Computed values

1. Sn7ZnO8 (Pmm2): DFT (LDA) (remark: doubtful: it includes the strain energy of another functional's geometry) ΔE_f -1.5 eV/atom
2. NiCu2Au (P2/m), Li substituting for Au, 12.5% Li: DFT (LDA) density of states within about 0.4 eV of the Fermi energy 0.586 states/eV per atom
3. SnSiO4 (Pc): DFT-PBEsol Hill-averaged shear modulus G_H 14.01 GPa, E_VRH 31.16 GPa, Voigt-Reuss-Hill Poisson ratio ν_VRH 0.112
4. MoSTe (P63mc): PBE+D3(BJ) hole effective mass (harmonic mean over directions) 0.902 m0
5. GaAlSb2 (P3m1), neutral Ga on the Sb site (site 6 of 6), 36-atom supercell, elemental reference states: DFT-PBEsol (remark: doubtful: it includes the strain energy of another functional's geometry) E_form 1.2 eV
6. Au (gold) (Fm-3m), In on a lattice site, 12.5% In doping: DFT-PBEsol (remark: doubtful: the k-mesh, or the interpolation on it, may be too coarse) density of states within about 0.4 eV of the Fermi energy 0.296 states/eV per atom
7. Pb2SSe (P3m1), (11-20) slab, 6.3-Å-thick slab: TPSS ionization energy 4.6 eV
8. rock-salt sodium fluoride (Fm-3m), (001) slab, 9.3-Å-thick slab: HSE06@PBE electron affinity χ 0.9 eV
9. Mo2S3Se (C2/m): rev-vdW-DF2 (remark: doubtful: it includes the strain energy of another functional's geometry) ΔE_f -0.9 eV/atom
10. PtGe2 (platinum digermanide) (Pnnm), (110) slab, 12.7-Å-thick slab: RPBE density of states within about 0.2 eV of the Fermi energy 0.343 states/eV per atom
11. BiSbTe3 (C2/m), two-dimensional crystal, 1 layer thick: PBEsol+D3 ionization energy 5.0 eV
12. 2H-aluminum monophosphide, substitutional Si on the P site, 1/18 substitution: DFT-r2SCAN (remark: doubtful: the moment doesn't fit the electron count, so bands are partly filled on this k-mesh) total spin magnetic moment of the cell 0.778 μ_B, largest single-site spin moment (m_max) 0.115 μ_B
13. Zr2GeSiO8 (I-4), substitutional vanadium on the Zr site (site 2 of 2), 1/4 substitution: DFT (LDA) lattice constant a 4.723 Å, unit cell dimension c 10.27 Å, mean dopant–neighbour distance over the 8 closest atoms 2.089 Å, volumetric strain based on volume per atom -3.216 %
14. Co2NiSi6 (P-3m1), (10-10) slab, 9.7-Å-thick slab: MACE-MPA-0 (machine-learned potential) E_surf 1.6 J/m²
15. Li5In4 (P-3m1), (10-10) slab, 8.2-Å-thick slab: DFT-PBEsol (remark: doubtful: the cells may differ in a second way, such as a distortion that only some of them made, so their differences needn't come from the stated change) density of states within about 0.2 eV of the Fermi energy 0.328 states/eV per atom
16. HgZnTe2 (R3m): DFT (LDA) (remark: doubtful: it includes the strain energy of another functional's geometry) ΔE_f -0.2 eV/atom
17. VTi3Si4 (Pmmm), substitutional Hf on the Ti site (site 3 of 3), 1/12 substitution: DFT-r2SCAN density of states within about 0.4 eV of the Fermi energy 0.573 states/eV per atom
18. 4H-CdI2 (P63mc), sheet, 1 layer: PBE+D3(BJ) ΔE_f -0.8 eV/atom
19. RbCuTe (P4/nmm), (100) slab, 4.7-Å-thick slab: DFT-PBE ionization energy 2.4 eV
20. InN (F-43m), (110) surface, 5.3 Å film: DFT-r2SCAN electron affinity χ 4.5 eV; vs observed: InN (P63mc): electron affinity = 5.7 eV
21. InGaN2 (P3m1), (11-20) slab, 6.7-Å-thick slab: DFT-PBEsol mean nearest-neighbor separation 1.940 Å, distance between the top and bottom atomic planes of the slab 5.349 Å, shortest interatomic distance 1.847 Å
22. VPtNi (C2/c), (001) surface, 6.4 Å film: AM05 density of states within about 0.2 eV of the Fermi energy 0.923 states/eV per atom
23. FeNiB2 (Pmn21), (010) slab, 15.2-Å-thick slab: DFT-PBE (remark: doubtful: it includes the strain energy of another functional's geometry) E_surf 2.7 J/m²
24. MgZnTe2 (P3m1), (11-20) slab, 8.9-Å-thick slab: DFT-PBE mean nearest-neighbor separation 2.671 Å, distance between the top and bottom atomic planes of the slab 7.355 Å, shortest interatomic distance 2.601 Å